Relaxed structures from a DFT study of CH3CH2CH2CH3 adsorbed on Ir(100)

They can include metastable forms and reference structures, such as a clean host or a free molecule. Learned potentials proposed many of the starting structures, and made any amorphous part.

A slab (C4H10Ir80), relaxed in rev-vdW-DF2 with the first 48 atoms held:
94
Lattice="10.9144 0 0 0 10.9144 0 0 0 25" pbc="T T F"
Ir 0 0 6
Ir 2.729 0 6
Ir 5.457 0 6
Ir 8.186 0 6
Ir 0 2.729 6
Ir 2.729 2.729 6
Ir 5.457 2.729 6
Ir 8.186 2.729 6
Ir 0 5.457 6
Ir 2.729 5.457 6
Ir 5.457 5.457 6
Ir 8.186 5.457 6
Ir 0 8.186 6
Ir 2.729 8.186 6
Ir 5.457 8.186 6
Ir 8.186 8.186 6
Ir 1.364 1.364 7.929
Ir 4.093 1.364 7.929
Ir 6.822 1.364 7.929
Ir 9.55 1.364 7.929
Ir 1.364 4.093 7.929
Ir 4.093 4.093 7.929
Ir 6.822 4.093 7.929
Ir 9.55 4.093 7.929
Ir 1.364 6.822 7.929
Ir 4.093 6.822 7.929
Ir 6.822 6.822 7.929
Ir 9.55 6.822 7.929
Ir 1.364 9.55 7.929
Ir 4.093 9.55 7.929
Ir 6.822 9.55 7.929
Ir 9.55 9.55 7.929
Ir 0 0 9.859
Ir 2.729 0 9.859
Ir 5.457 0 9.859
Ir 8.186 0 9.859
Ir 0 2.729 9.859
Ir 2.729 2.729 9.859
Ir 5.457 2.729 9.859
Ir 8.186 2.729 9.859
Ir 0 5.457 9.859
Ir 2.729 5.457 9.859
Ir 5.457 5.457 9.859
Ir 8.186 5.457 9.859
Ir 0 8.186 9.859
Ir 2.729 8.186 9.859
Ir 5.457 8.186 9.859
Ir 8.186 8.186 9.859
Ir 1.363 1.362 11.819
Ir 4.093 1.367 11.821
Ir 6.821 1.367 11.82
Ir 9.55 1.363 11.819
Ir 1.364 4.092 11.816
Ir 4.095 4.094 11.824
Ir 6.819 4.094 11.823
Ir 9.549 4.093 11.818
Ir 1.364 6.824 11.818
Ir 4.094 6.819 11.823
Ir 6.82 6.819 11.822
Ir 9.55 6.823 11.819
Ir 1.363 9.55 11.82
Ir 4.091 9.55 11.817
Ir 6.824 9.55 11.816
Ir 9.552 9.55 11.82
Ir 0 0 13.64
Ir 2.73 0.001 13.641
Ir 8.185 0.001 13.641
Ir 0 2.729 13.639
Ir 2.722 2.73 13.638
Ir 8.191 2.73 13.64
Ir 0.001 5.457 13.637
Ir 2.718 5.455 13.637
Ir 8.194 5.456 13.639
Ir 0 8.186 13.64
Ir 2.729 8.184 13.641
Ir 5.459 8.197 13.635
Ir 8.185 8.185 13.641
Ir 5.457 10.908 13.636
Ir 5.459 2.715 13.654
Ir 5.46 5.465 13.667
H 5.376 5.463 15.708
H 5.369 2.874 15.908
H 3.45 4.294 16.74
H 3.514 6.889 16.676
H 5.091 7.709 16.745
C 5.206 5.536 16.843
C 5.163 2.995 17.006
C 4.515 6.856 17.135
H 4.578 2.115 17.307
C 4.425 4.3 17.262
H 6.232 5.517 17.251
H 6.144 2.964 17.505
H 4.395 6.995 18.222
H 4.196 4.385 18.341

A slab (C4H10Ir80), relaxed in rev-vdW-DF2 with the first 48 atoms held:
94
Lattice="10.9144 0 0 0 10.9144 0 0 0 25" pbc="T T F"
Ir 0 0 6
Ir 2.729 0 6
Ir 5.457 0 6
Ir 8.186 0 6
Ir 0 2.729 6
Ir 2.729 2.729 6
Ir 5.457 2.729 6
Ir 8.186 2.729 6
Ir 0 5.457 6
Ir 2.729 5.457 6
Ir 5.457 5.457 6
Ir 8.186 5.457 6
Ir 0 8.186 6
Ir 2.729 8.186 6
Ir 5.457 8.186 6
Ir 8.186 8.186 6
Ir 1.364 1.364 7.929
Ir 4.093 1.364 7.929
Ir 6.822 1.364 7.929
Ir 9.55 1.364 7.929
Ir 1.364 4.093 7.929
Ir 4.093 4.093 7.929
Ir 6.822 4.093 7.929
Ir 9.55 4.093 7.929
Ir 1.364 6.822 7.929
Ir 4.093 6.822 7.929
Ir 6.822 6.822 7.929
Ir 9.55 6.822 7.929
Ir 1.364 9.55 7.929
Ir 4.093 9.55 7.929
Ir 6.822 9.55 7.929
Ir 9.55 9.55 7.929
Ir 0 0 9.859
Ir 2.729 0 9.859
Ir 5.457 0 9.859
Ir 8.186 0 9.859
Ir 0 2.729 9.859
Ir 2.729 2.729 9.859
Ir 5.457 2.729 9.859
Ir 8.186 2.729 9.859
Ir 0 5.457 9.859
Ir 2.729 5.457 9.859
Ir 5.457 5.457 9.859
Ir 8.186 5.457 9.859
Ir 0 8.186 9.859
Ir 2.729 8.186 9.859
Ir 5.457 8.186 9.859
Ir 8.186 8.186 9.859
Ir 1.365 1.365 11.816
Ir 4.095 1.365 11.819
Ir 6.821 1.366 11.82
Ir 9.548 1.365 11.818
Ir 1.365 4.094 11.818
Ir 4.094 4.093 11.819
Ir 6.821 4.091 11.82
Ir 9.549 4.093 11.819
Ir 1.363 6.824 11.823
Ir 4.09 6.822 11.82
Ir 6.821 6.819 11.816
Ir 9.553 6.823 11.822
Ir 1.363 9.548 11.824
Ir 9.553 9.549 11.823
Ir 4.091 9.55 11.821
Ir 6.821 9.552 11.817
Ir 0.002 0.01 13.637
Ir 2.727 0.006 13.638
Ir 8.187 0 13.641
Ir 0 2.728 13.637
Ir 2.729 2.729 13.639
Ir 5.457 2.729 13.64
Ir 8.186 2.729 13.64
Ir 0.001 5.449 13.639
Ir 2.727 5.452 13.64
Ir 5.457 5.458 13.641
Ir 8.187 5.458 13.641
Ir 5.463 8.186 13.636
Ir 8.174 8.184 13.635
Ir 5.456 10.913 13.641
Ir 2.742 8.183 13.654
Ir 10.906 8.182 13.667
H 10.892 8.252 15.711
H 2.565 8.303 15.92
H 8.642 8.498 16.747
H 9.423 10.095 16.657
H 1.105 10.22 16.701
C 10.818 8.439 16.843
C 2.442 8.544 17.01
C 9.482 9.101 17.129
C 1.12 9.258 17.246
H 10.864 7.421 17.267
H 3.308 9.16 17.29
H 2.497 7.582 17.543
H 9.341 9.23 18.214
H 1.027 9.512 18.319

A slab (C4H10Ir80), relaxed in rev-vdW-DF2 with the first 48 atoms held:
94
Lattice="10.9144 0 0 0 10.9144 0 0 0 25" pbc="T T F"
Ir 0 0 6
Ir 2.729 0 6
Ir 5.457 0 6
Ir 8.186 0 6
Ir 0 2.729 6
Ir 2.729 2.729 6
Ir 5.457 2.729 6
Ir 8.186 2.729 6
Ir 0 5.457 6
Ir 2.729 5.457 6
Ir 5.457 5.457 6
Ir 8.186 5.457 6
Ir 0 8.186 6
Ir 2.729 8.186 6
Ir 5.457 8.186 6
Ir 8.186 8.186 6
Ir 1.364 1.364 7.929
Ir 4.093 1.364 7.929
Ir 6.822 1.364 7.929
Ir 9.55 1.364 7.929
Ir 1.364 4.093 7.929
Ir 4.093 4.093 7.929
Ir 6.822 4.093 7.929
Ir 9.55 4.093 7.929
Ir 1.364 6.822 7.929
Ir 4.093 6.822 7.929
Ir 6.822 6.822 7.929
Ir 9.55 6.822 7.929
Ir 1.364 9.55 7.929
Ir 4.093 9.55 7.929
Ir 6.822 9.55 7.929
Ir 9.55 9.55 7.929
Ir 0 0 9.859
Ir 2.729 0 9.859
Ir 5.457 0 9.859
Ir 8.186 0 9.859
Ir 0 2.729 9.859
Ir 2.729 2.729 9.859
Ir 5.457 2.729 9.859
Ir 8.186 2.729 9.859
Ir 0 5.457 9.859
Ir 2.729 5.457 9.859
Ir 5.457 5.457 9.859
Ir 8.186 5.457 9.859
Ir 0 8.186 9.859
Ir 2.729 8.186 9.859
Ir 5.457 8.186 9.859
Ir 8.186 8.186 9.859
Ir 1.364 1.366 11.819
Ir 4.092 1.367 11.818
Ir 6.823 1.361 11.823
Ir 9.548 1.362 11.822
Ir 1.366 4.093 11.82
Ir 4.091 4.093 11.82
Ir 6.819 4.093 11.818
Ir 9.553 4.093 11.816
Ir 1.365 6.82 11.819
Ir 4.092 6.819 11.819
Ir 6.822 6.824 11.821
Ir 9.55 6.824 11.82
Ir 1.363 9.55 11.818
Ir 4.093 9.549 11.816
Ir 6.824 9.551 11.824
Ir 9.547 9.551 11.823
Ir 0.008 -0.001 13.639
Ir 2.729 0 13.637
Ir -0.001 2.728 13.641
Ir 2.728 2.728 13.64
Ir 5.457 2.727 13.641
Ir 8.188 2.74 13.635
Ir -0.001 5.458 13.641
Ir 2.729 5.457 13.64
Ir 5.458 5.458 13.641
Ir 8.186 5.451 13.636
Ir 0.005 8.187 13.64
Ir 2.729 8.186 13.639
Ir 5.451 8.187 13.638
Ir 5.446 10.912 13.637
Ir 8.19 0.009 13.667
Ir 8.188 8.172 13.655
H 8.084 0.009 15.722
H 8.102 8.334 15.908
H 6.174 1.408 16.637
H 6.135 9.727 16.676
C 7.874 0.071 16.849
H 7.74 2.244 16.766
C 7.849 8.444 16.997
C 7.16 1.381 17.129
C 7.09 9.74 17.234
H 8.884 0.058 17.294
H 7.26 7.556 17.267
H 8.808 8.417 17.536
H 7.002 1.509 18.212
H 6.819 9.816 18.304

A slab (C4H10Ir80), relaxed in rev-vdW-DF2 with the first 48 atoms held:
94
Lattice="10.9144 0 0 0 10.9144 0 0 0 25" pbc="T T F"
Ir 0 0 6
Ir 2.729 0 6
Ir 5.457 0 6
Ir 8.186 0 6
Ir 0 2.729 6
Ir 2.729 2.729 6
Ir 5.457 2.729 6
Ir 8.186 2.729 6
Ir 0 5.457 6
Ir 2.729 5.457 6
Ir 5.457 5.457 6
Ir 8.186 5.457 6
Ir 0 8.186 6
Ir 2.729 8.186 6
Ir 5.457 8.186 6
Ir 8.186 8.186 6
Ir 1.364 1.364 7.929
Ir 4.093 1.364 7.929
Ir 6.822 1.364 7.929
Ir 9.55 1.364 7.929
Ir 1.364 4.093 7.929
Ir 4.093 4.093 7.929
Ir 6.822 4.093 7.929
Ir 9.55 4.093 7.929
Ir 1.364 6.822 7.929
Ir 4.093 6.822 7.929
Ir 6.822 6.822 7.929
Ir 9.55 6.822 7.929
Ir 1.364 9.55 7.929
Ir 4.093 9.55 7.929
Ir 6.822 9.55 7.929
Ir 9.55 9.55 7.929
Ir 0 0 9.859
Ir 2.729 0 9.859
Ir 5.457 0 9.859
Ir 8.186 0 9.859
Ir 0 2.729 9.859
Ir 2.729 2.729 9.859
Ir 5.457 2.729 9.859
Ir 8.186 2.729 9.859
Ir 0 5.457 9.859
Ir 2.729 5.457 9.859
Ir 5.457 5.457 9.859
Ir 8.186 5.457 9.859
Ir 0 8.186 9.859
Ir 2.729 8.186 9.859
Ir 5.457 8.186 9.859
Ir 8.186 8.186 9.859
Ir 1.365 1.364 11.816
Ir 4.095 1.363 11.819
Ir 6.821 1.363 11.82
Ir 9.548 1.364 11.818
Ir 1.363 4.095 11.824
Ir 4.09 4.093 11.821
Ir 6.821 4.091 11.817
Ir 9.553 4.095 11.823
Ir 1.363 6.819 11.823
Ir 4.09 6.821 11.82
Ir 6.821 6.824 11.817
Ir 9.552 6.82 11.822
Ir 1.365 9.549 11.818
Ir 4.094 9.55 11.819
Ir 6.821 9.552 11.82
Ir 9.549 9.55 11.819
Ir 0 0.001 13.637
Ir 2.729 0 13.639
Ir 5.457 0 13.64
Ir 8.186 0 13.64
Ir 0.002 2.719 13.638
Ir 2.727 2.723 13.639
Ir 5.456 2.73 13.641
Ir 8.187 2.729 13.641
Ir 5.463 5.457 13.636
Ir 8.174 5.459 13.635
Ir 0.001 8.195 13.639
Ir 2.727 8.19 13.64
Ir 5.457 8.185 13.641
Ir 8.187 8.185 13.641
Ir 2.742 5.459 13.654
Ir 10.907 5.46 13.667
H 10.89 5.415 15.708
H 2.56 5.338 15.93
H 9.393 3.616 16.693
H 8.632 5.224 16.736
H 1.073 3.461 16.754
C 10.807 5.259 16.844
C 2.429 5.128 17.024
C 9.461 4.621 17.139
H 10.863 6.287 17.242
C 1.097 4.437 17.274
H 3.286 4.51 17.324
H 2.494 6.102 17.533
H 9.312 4.522 18.226
H 0.997 4.212 18.352

A slab (C4H10Ir80), relaxed in rev-vdW-DF2 with the first 48 atoms held:
94
Lattice="10.9144 0 0 0 10.9144 0 0 0 25" pbc="T T F"
Ir 0 0 6
Ir 2.729 0 6
Ir 5.457 0 6
Ir 8.186 0 6
Ir 0 2.729 6
Ir 2.729 2.729 6
Ir 5.457 2.729 6
Ir 8.186 2.729 6
Ir 0 5.457 6
Ir 2.729 5.457 6
Ir 5.457 5.457 6
Ir 8.186 5.457 6
Ir 0 8.186 6
Ir 2.729 8.186 6
Ir 5.457 8.186 6
Ir 8.186 8.186 6
Ir 1.364 1.364 7.929
Ir 4.093 1.364 7.929
Ir 6.822 1.364 7.929
Ir 9.55 1.364 7.929
Ir 1.364 4.093 7.929
Ir 4.093 4.093 7.929
Ir 6.822 4.093 7.929
Ir 9.55 4.093 7.929
Ir 1.364 6.822 7.929
Ir 4.093 6.822 7.929
Ir 6.822 6.822 7.929
Ir 9.55 6.822 7.929
Ir 1.364 9.55 7.929
Ir 4.093 9.55 7.929
Ir 6.822 9.55 7.929
Ir 9.55 9.55 7.929
Ir 0 0 9.859
Ir 2.729 0 9.859
Ir 5.457 0 9.859
Ir 8.186 0 9.859
Ir 0 2.729 9.859
Ir 2.729 2.729 9.859
Ir 5.457 2.729 9.859
Ir 8.186 2.729 9.859
Ir 0 5.457 9.859
Ir 2.729 5.457 9.859
Ir 5.457 5.457 9.859
Ir 8.186 5.457 9.859
Ir 0 8.186 9.859
Ir 2.729 8.186 9.859
Ir 5.457 8.186 9.859
Ir 8.186 8.186 9.859
Ir 1.365 1.364 11.816
Ir 4.095 1.363 11.819
Ir 6.821 1.363 11.82
Ir 9.548 1.364 11.818
Ir 1.363 4.095 11.824
Ir 4.091 4.093 11.82
Ir 6.821 4.091 11.818
Ir 9.553 4.095 11.823
Ir 1.363 6.819 11.823
Ir 4.09 6.821 11.82
Ir 6.821 6.824 11.816
Ir 9.552 6.82 11.822
Ir 1.365 9.549 11.818
Ir 4.094 9.55 11.819
Ir 6.821 9.552 11.82
Ir 9.549 9.55 11.819
Ir 0 0.001 13.637
Ir 2.729 0 13.639
Ir 5.457 0 13.64
Ir 8.186 0 13.64
Ir 0.002 2.719 13.638
Ir 2.727 2.722 13.638
Ir 5.456 2.73 13.641
Ir 8.187 2.729 13.641
Ir 5.463 5.457 13.636
Ir 8.174 5.459 13.635
Ir 0.001 8.195 13.639
Ir 2.727 8.19 13.64
Ir 5.457 8.185 13.641
Ir 8.187 8.185 13.641
Ir 2.742 5.46 13.654
Ir 10.907 5.46 13.667
H 10.887 5.418 15.709
H 2.555 5.281 15.934
H 1.015 3.411 16.693
H 9.335 3.649 16.673
H 8.629 5.281 16.745
C 10.805 5.241 16.842
C 2.422 5.027 17.019
C 9.44 4.645 17.133
C 1.069 4.369 17.245
H 3.26 4.37 17.287
H 10.9 6.258 17.26
H 2.519 5.976 17.569
H 9.293 4.534 18.22
H 0.962 4.111 18.316
